First-principles data

According to r²SCAN, Al2 O4 Sr1 (I-4) has a shear elastic modulus of 31.6 GPa and a modulus of elasticity in tension of 83.1 GPa. According to r²SCAN, Mo1 Nb1 O6 Rb1 (Cc) has a magnetization M of 0.0 μB/atom. At the r2SCAN+D4, from the optical spectrum level, Mo1 S1 Ti1 (P4/nmm) shows a free-carrier plasma frequency ωp of 3.68 eV. At the HSE level, As4 Ge6 Si1 (Cm) shows a calculated Eg (direct) of 1.04 eV. At the r2SCAN+D4 level, F3 N1 S1 (P63mc) shows an atomic volume of 17 Å³/atom. At the GGA-PBEsol level, Mg1 Os1 Si1 (P4/nmm) shows a phonon-limited resistivity along the most conductive direction at room temperature of 16.37 μΩ-cm, a ratio of the largest to the smallest principal resistivity of 6.71, a phonon-limited electrical resistivity at 77 K from the Ziman formula of 3.61 μΩ-cm, a relative temperature coefficient of the electron-phonon resistivity, d(ln ρ)/dT, at room temperature of 0.37 % per K, a τ_Drude(300 K) of 18.0 fs and a Drude plasma frequency ωp from PBEsol of 3.45 eV. At the GGA-PBEsol level, Rh2O3(II)-type Al2O3 shows a total (electronic + ionic) dielectric constant of 12. In experiments on Al2O3 (R-3c), the static permittivity is 9 (substrate ceramic, at 1 MHz). According to phonons alone in r2SCAN, at 300 K, B4 Nb1 Sc1 (P6/mmm) has a r2SCAN electron mean free path at room temperature of 27.7 nm. According to r²SCAN, Al2 Ga2 K1 Na1 (P4mm) has a density of 2.87 g/cm³, an energy relative to the most stable decomposition products of 48 meV atom⁻¹ and a DOS(EF) of 0.51 per eV per atom. According to r2SCAN+rVV10, Hf2 Lu1 Ru3 Si3 (Ima2) has a largest plasma energy ħω_p along any direction of 4.29 eV and a plasma frequency spread Δωp (max − min) of 3.05 eV. At the Boltzmann equation in r2SCAN level, Cs1 La1 O6 Zr2 (Pmc21) (temperature: 300) shows a κl,avg (300 K, phonon BTE, r2SCAN) of 2.17 W m⁻¹ K⁻¹, a lattice contribution to the thermal conductivity along the least conducting axis at room temperature, calculated by solving the BTE with the r²SCAN functional of 1.67 W m⁻¹ K⁻¹, a lattice thermal conductivity anisotropy ratio κ_max/κ_min at room temperature (BTE, r2SCAN) of 1.56, a mean phonon Γ/ω at room temperature (r2SCAN BTE) of 5.2 % and a relative coherence contribution to the lattice thermal conductivity at room temperature (BTE, r2SCAN) of 30 %. At the LDA level, yavapaiite-type BaGe(PO4)2 (window: 120 400) shows a Raman shift of the strongest line from 120 to 400 cm⁻¹ of 388 cm-1, a dS/dΩ of the strongest Raman line within 120–400 cm⁻¹ of 87.6 10⁻⁹ per cm and steradian, a combined scattering efficiency of all Raman peaks from 120 to 400 cm⁻¹ (longitudinal optical phonons omitted) of 117.0 10⁻⁹ per cm and steradian, an area of the most intense Raman band in the 120–400 cm⁻¹ range as a percentage of the full-spectrum area of 38 % and a maximum phonon frequency ω_max at the Gamma point (no NAC) of 1189 cm-1.